First-principles data

* tetragonal GdRuSi [P4/nmm], gadolinium-155 Mössbauer spectra: r²SCAN isomer shift against a source in SmPd3 (Gd) 0.37 mm/s, quadrupole coupling (Gd) -2.87 mm/s, field gradient Vzz (Gd) -6.51 ×10²¹ V/m², field gradient's asymmetry (Gd) 0.00
* orthorhombic Al3Gd2Ni3Y [Amm2], gadolinium-155 Mössbauer spectra: r²SCAN isomer shift against a source in SmPd3 (Gd) 0.20 mm/s, quadrupole coupling (Gd) 4.40 mm/s, field gradient Vzz (Gd) 10.0 ×10²¹ V/m², field gradient's asymmetry (Gd) 0.62
* monoclinic Ba3Gd2MoO9 [C2/c], gadolinium-155 Mössbauer spectra: r²SCAN isomer shift against a source in SmPd3 (Gd) 0.41 mm/s, quadrupole coupling (Gd) 0.98 mm/s, field gradient Vzz (Gd) 2.23 ×10²¹ V/m², field gradient's asymmetry (Gd) 0.11
* tetragonal Al10Au5Gd2Si2 [I4/mmm], gadolinium-155 Mössbauer spectra: r²SCAN isomer shift against a source in SmPd3 (Gd) 0.65 mm/s, quadrupole coupling (Gd) 4.24 mm/s, field gradient Vzz (Gd) 9.64 ×10²¹ V/m², field gradient's asymmetry (Gd) 0.00
* tetragonal GdNpO4 [P4/mmm], gadolinium-155 Mössbauer spectra: r²SCAN isomer shift against a source in SmPd3 (Gd) 0.55 mm/s, quadrupole coupling (Gd) -2.17 mm/s, field gradient Vzz (Gd) -4.93 ×10²¹ V/m², field gradient's asymmetry (Gd) 0.00
* rhombohedral Gd6O12Tc [R-3], gadolinium-155 Mössbauer spectra: r²SCAN isomer shift against a source in SmPd3 (Gd) 0.52 mm/s, quadrupole coupling (Gd) -11.19 mm/s, field gradient Vzz (Gd) -25.4 ×10²¹ V/m², field gradient's asymmetry (Gd) 0.41
* orthorhombic GdInSe3Zn [Cmcm], gadolinium-155 Mössbauer spectra: r²SCAN+rVV10 isomer shift against a source in SmPd3 (Gd) 0.52 mm/s, quadrupole coupling (Gd) 2.43 mm/s, field gradient Vzz (Gd) 5.52 ×10²¹ V/m², field gradient's asymmetry (Gd) 0.12
* GdHfF7 [P21], 155Gd Mössbauer spectrum: r²SCAN isomer shift against a source in SmPd3 (Gd) 0.63 mm/s, quadrupole coupling (Gd) 3.64 mm/s, field gradient Vzz (Gd) 8.27 ×10²¹ V/m², field gradient's asymmetry (Gd) 0.78
* monoclinic Au2GdO16S4 [C2/m], gadolinium-155 Mössbauer spectra: r²SCAN isomer shift against a source in SmPd3 (Gd) 0.68 mm/s, quadrupole coupling (Gd) 1.12 mm/s, field gradient Vzz (Gd) 2.55 ×10²¹ V/m², field gradient's asymmetry (Gd) 0.65
* NaCaGdF6 [P3], 155Gd Mössbauer spectrum: r²SCAN isomer shift against a source in SmPd3 (Gd) 0.61 mm/s, quadrupole coupling (Gd) -1.06 mm/s, field gradient Vzz (Gd) -2.41 ×10²¹ V/m², field gradient's asymmetry (Gd) 0.00
* GdBiBr6 [C2], 155Gd Mössbauer spectrum: r²SCAN+rVV10 isomer shift against a source in SmPd3 (Gd) 0.52 mm/s, quadrupole coupling (Gd) 0.76 mm/s, field gradient Vzz (Gd) 1.73 ×10²¹ V/m², field gradient's asymmetry (Gd) 0.06
* Gd2RhGa4Ge2 [I4/mmm], 155Gd Mössbauer spectrum: r²SCAN isomer shift against a source in SmPd3 (Gd) 0.58 mm/s, quadrupole coupling (Gd) -0.23 mm/s, field gradient Vzz (Gd) -0.53 ×10²¹ V/m², field gradient's asymmetry (Gd) 0.67
* orthorhombic B2GdRu2 [Fddd], gadolinium-155 Mössbauer spectra: r²SCAN isomer shift against a source in SmPd3 (Gd) 0.43 mm/s, quadrupole coupling (Gd) -3.96 mm/s, field gradient Vzz (Gd) -9.00 ×10²¹ V/m², field gradient's asymmetry (Gd) 0.53
* triclinic Fe6GdO34P8Rb7 [P-1], gadolinium-155 Mössbauer spectra: r²SCAN isomer shift against a source in SmPd3 (Gd) 0.54 mm/s, quadrupole coupling (Gd) -2.83 mm/s, field gradient Vzz (Gd) -6.43 ×10²¹ V/m², field gradient's asymmetry (Gd) 0.96
* tetragonal GdKNaNbO5 [P4/nmm], gadolinium-155 Mössbauer spectra: r²SCAN isomer shift against a source in SmPd3 (Gd) 0.60 mm/s, quadrupole coupling (Gd) 1.62 mm/s, field gradient Vzz (Gd) 3.68 ×10²¹ V/m², field gradient's asymmetry (Gd) 0.00
* tetragonal Al4CoGd2Ge2 [I4/mmm], gadolinium-155 Mössbauer spectra: r²SCAN isomer shift against a source in SmPd3 (Gd) 0.54 mm/s, quadrupole coupling (Gd) 1.77 mm/s, field gradient Vzz (Gd) 4.02 ×10²¹ V/m², field gradient's asymmetry (Gd) 0.06
* CsCl-type GdAg [Pm-3m], 155Gd Mössbauer spectrum: r²SCAN isomer shift against a source in SmPd3 (Gd) 0.18 mm/s, quadrupole coupling (Gd) -1.20 mm/s, field gradient Vzz (Gd) -2.72 ×10²¹ V/m², field gradient's asymmetry (Gd) 0.00
* orthorhombic AlGdPd [Pnma], gadolinium-155 Mössbauer spectra: r²SCAN isomer shift against a source in SmPd3 (Gd) 0.26 mm/s, quadrupole coupling (Gd) 4.74 mm/s, field gradient Vzz (Gd) 10.8 ×10²¹ V/m², field gradient's asymmetry (Gd) 0.03
* tetragonal Bi2BrGdO4 [P4/mmm], gadolinium-155 Mössbauer spectra: r²SCAN isomer shift against a source in SmPd3 (Gd) 0.53 mm/s, quadrupole coupling (Gd) -2.77 mm/s, field gradient Vzz (Gd) -6.28 ×10²¹ V/m², field gradient's asymmetry (Gd) 0.00
* Gd2Fe17C3 [R-3m], 155Gd Mössbauer spectrum: r²SCAN isomer shift against a source in SmPd3 (Gd) 0.39 mm/s, quadrupole coupling (Gd) 6.70 mm/s, field gradient Vzz (Gd) 15.2 ×10²¹ V/m², field gradient's asymmetry (Gd) 0.00
* rhombohedral BiGd3O14Rh4 [R-3m], gadolinium-155 Mössbauer spectra: r²SCAN isomer shift against a source in SmPd3 (Gd) 0.51 mm/s, quadrupole coupling (Gd) -10.11 mm/s, field gradient Vzz (Gd) -23.0 ×10²¹ V/m², field gradient's asymmetry (Gd) 0.12
* orthorhombic AgGdSrTe3 [Cmcm], gadolinium-155 Mössbauer spectra: r²SCAN+rVV10 isomer shift against a source in SmPd3 (Gd) 0.58 mm/s, quadrupole coupling (Gd) 1.66 mm/s, field gradient Vzz (Gd) 3.76 ×10²¹ V/m², field gradient's asymmetry (Gd) 0.63
* orthorhombic GdGePd2 [Pnma], gadolinium-155 Mössbauer spectra: r²SCAN isomer shift against a source in SmPd3 (Gd) 0.36 mm/s, quadrupole coupling (Gd) 3.41 mm/s, field gradient Vzz (Gd) 7.75 ×10²¹ V/m², field gradient's asymmetry (Gd) 0.75
* Gd2Sc2Si2C [I4/mmm], 155Gd Mössbauer spectrum: r²SCAN isomer shift against a source in SmPd3 (Gd) 0.45 mm/s, quadrupole coupling (Gd) -7.19 mm/s, field gradient Vzz (Gd) -16.3 ×10²¹ V/m², field gradient's asymmetry (Gd) 0.01